InGeTe3 in R-3
functional: TM
conduction-band effective mass: 0.11 m₀

BaSb4O6 in P4/mmm, on the lattice of BaV4O6
functional: DFT-PBEsol
bulk modulus B: 475 GPa